Computed values

formula & space group & system & method & result & measured \\
\hline
ZnInAlS4 & I-4 & biaxially strained by -1.5% in the (100) plane & DFT-PBEsol & lowest zone-center optical phonon frequency (negative if imaginary) 89.20 cm-1; orientationally averaged electronic relative permittivity εr,∞ 5.909; long-wavelength refractive index n∞ averaged over polarisation directions 2.431 & - \\
MgY2F8 & C2/m & uniaxial strain ∥ [010]: -1.5% & DFT-r2SCAN & lowest zone-center optical phonon frequency (negative if imaginary) 112.3 cm-1; orientationally averaged electronic relative permittivity εr,∞ 2.260; long-wavelength refractive index n∞ averaged over polarisation directions 1.504 & - \\
silica (SiO2) & P2_1 & under 8 GPa & DFT-PBEsol & lowest zone-center optical phonon frequency (negative if imaginary) 54.11 cm-1; orientationally averaged electronic relative permittivity εr,∞ 2.563; long-wavelength refractive index n∞ averaged over polarisation directions 1.601 & SiO2 (amorphous, fused silica glass) at ambient pressure: refractive index 1.458 (at 589 nm); SiO2 (phase not stated) at ambient pressure: electronic permittivity 2.3 (from n squared) \\
stannite silver zinc tin sulfide & - & biaxially strained by -0.5% in the (110) plane & DFT-PBEsol & lowest zone-center optical phonon frequency (negative if imaginary) 43.20 cm-1 & - \\
Sn4MgS5 & R-3m & using the Pb4MgS5 cell parameters & DFT-PBEsol & lowest zone-center optical phonon frequency (negative if imaginary) -32.47 cm-1 & - \\
CrB-type ZrAl & - & - & DFT-HSE06 & lowest zone-center optical phonon frequency (negative if imaginary) 126.1 cm-1 & - \\
silver indium selenide (AgInSe2) & R-3m & +1.5% biaxial (11-20) strain at constant perpendicular cell length & DFT-PBEsol & lowest zone-center optical phonon frequency (negative if imaginary) 31.96 cm-1 & - \\
Cd3Pt4Li & I4/mmm & - & DFT-r2SCAN & lowest zone-center optical phonon frequency (negative if imaginary) 66.03 cm-1 & - \\
TaNi2Sn & Fm-3m & - & DFT-PBEsol & lowest zone-center optical phonon frequency (negative if imaginary) 125.3 cm-1 & - \\
Ca4O3F2 & C2/m & - & DFT-PBEsol & lowest zone-center optical phonon frequency (negative if imaginary) 129.3 cm-1; orientationally averaged electronic relative permittivity εr,∞ 3.019; Tr(κL)/3 at room temperature 6.612 W/m-K; mean phonon thermal conductivity κph at room temperature, excluding phonon-isotope scattering 6.661 W/m-K; long-wavelength refractive index n∞ averaged over polarisation directions 1.738 & - \\
HfBe2 & P6/mmm & - & DFT-PBEsol & lowest zone-center optical phonon frequency (negative if imaginary) 369.0 cm-1 & - \\
In3Al3P2Sb4 & P3m1 & under 6 GPa & PET-OMAD-S (machine-learned potential) & lowest zone-center optical phonon frequency (negative if imaginary) 21.28 cm-1 & - \\